* Fe2TeSO8F2 (space group C2): GGA-PBE (remark: not the ground state) net magnetic moment 0.71 μB per atom
* Fe2As (space group P4/nmm), (001) surface, 17.3 Å film: GGA-PBEsol net magnetic moment 1.08 μB per atom
* AlFe, (110) film, approx. thickness 8 Å, Co instead of the outermost Al: GGA-PBEsol net magnetic moment 1.31 μB per atom
* alpha-O<sub>4</sub>Sr<sub>2</sub>V, (001) facet, 18.8 Å thick film: r²SCAN net magnetic moment 0.14 μB per atom
* AsLiMn (space group P4/nmm, No. 129), (100) facet, 5.7 Å thick film: GGA-PBEsol (remark: not the ground state) net magnetic moment 0.86 μB per atom
* orthorhombic MnP (space group Pnma, No. 62), (001) facet, 8.8 Å thick film: GGA-PBE net magnetic moment 0.90 μB per atom
* Al<sub>2</sub>CoRh (space group P4/mmm, No. 123): WC net magnetic moment 0.05 μB per atom
* Co, (111) film, thickness ≈ 8 Å: GGA-PBE net magnetic moment 1.65 μB per atom